According to PW91, tetragonal Y-Hf-Ru compound YHfRu2 (space group P4/mmm) (-3.6% biaxial strain parallel to (001), zero out-of-plane strain) has a density of states within about 0.2 eV of the Fermi level of 0.375 states/eV per atom and a mean Fermi velocity of 7.341 10⁵ m/s. According to PBEsol, 4H hexagonal metallic silver (initial space group P63/mmc) has a density of states within about 0.2 eV of the Fermi level of 0.273 states/eV per atom, a shear modulus (Hill average) of 34.30 GPa, a Young's modulus (Hill average) of 93.78 GPa, a Poisson's ratio (Hill average) of 0.367, a longitudinal speed of sound in a polycrystal of 3.899 km/s and a transverse speed of sound in a polycrystal of 1.786 km/s. As measured, Ag (Fm-3m) has a shear modulus of 30 GPa (bulk), a Young's modulus of 82.7 GPa (293 K, isotropic aggregate), a Poisson's ratio of 0.38 (bulk) and a longitudinal speed of sound of 3600 m/s (typical value). As measured, Ag (fcc, Fm-3m) has a transverse speed of sound of 1690 m/s. According to PBEsol, orthorhombic Ag-Au-Sn compound AgAu2Sn (space group Pmm2) has a density of states within about 0.2 eV of the Fermi level of 0.283 states/eV per atom. At the PBE level, Hf5CN4 (space group R-3m) (+3% biaxial strain in the (0001) plane) shows a density of states within about 0.2 eV of the Fermi level of 0.291 states/eV per atom. At the PBE level, B82 Ni2In (P = 12 GPa) (remark: doubtful: the average over energy may be far from the value at the Fermi level itself, and can even change the other way) shows a density of states within about 0.2 eV of the Fermi level of 0.603 states/eV per atom. According to r²SCAN, rhombohedral Gd2SeP (space group R-3m) (under biaxial strain of +1% in the (0001) plane) (remark: doubtful) has a density of states within about 0.2 eV of the Fermi level of 0.366 states/eV per atom. At the revPBE level, rhombohedral tungsten titanium carbide (WTi3C4) (space group R-3m) shows a density of states within about 0.2 eV of the Fermi level of 0.264 states/eV per atom. According to RPBE, FeGa2 (space group P4/mmm) has a density of states within about 0.2 eV of the Fermi level of 0.544 states/eV per atom, a mean Fermi velocity of 3.817 10⁵ m/s, a spin polarisation near the Fermi level of -17.15 % and a largest spin moment on one atom of 2.240 μB. At the LDA level, GeSn5 (space group P3m1) shows a density of states within about 0.2 eV of the Fermi level of 0.105 states/eV per atom. According to PBE+SOC, rhombohedral silver chloride (Ag2Cl3) (space group R-3c) (cell parameters taken from Ag2Br3) has a density of states within about 0.2 eV of the Fermi level of 1.283 states/eV per atom. At the PBE level, β-LiAl (space group Fd-3m) (+2% biaxial strain in the (111) plane, other dimensions held) shows a density of states within about 0.2 eV of the Fermi level of 0.184 states/eV per atom, a mean Fermi velocity of 5.665 10⁵ m/s, an energy relative to the unstrained cell of 4.986 meV/atom and a mean in-plane stress, positive in tension of 2.406 GPa. According to r²SCAN, orthorhombic Fe-Co-Pt compound Fe2CoPt (space group Cmcm) (strained +4.5% in shear between [010] and [100]) has a density of states within about 0.2 eV of the Fermi level of 0.626 states/eV per atom, a spin polarisation near the Fermi level of -59.38 % and a largest spin moment on one atom of 3.013 μB. At the LDA level, hexagonal ReSSe (space group P63mc) (P = 3 GPa) shows a density of states within about 0.2 eV of the Fermi level of 0.687 states/eV per atom. At the PBE level, RhCo3 (space group Pmm2) (+3% uniaxial strain along [001], other dimensions held) shows a density of states within about 0.2 eV of the Fermi level of 1.070 states/eV per atom, a mean Fermi velocity of 2.819 10⁵ m/s, a spin polarisation near the Fermi level of -38.35 %, a largest spin moment on one atom of 1.801 μB and a uniaxial stress, positive in tension of 9.398 GPa. According to AM05, Zr2SiGe (space group Pmn21) has a density of states within about 0.2 eV of the Fermi level of 0.244 states/eV per atom. According to r²SCAN, tetragonal Ti-Cu-Al compound Ti3Cu2Al2 (space group I4mm) (under biaxial strain of -1.5% in the (001) plane) has a density of states within about 0.2 eV of the Fermi level of 0.658 states/eV per atom, an energy relative to the unstrained cell of 3.754 meV/atom and a mean in-plane stress, positive in tension of -2.447 GPa.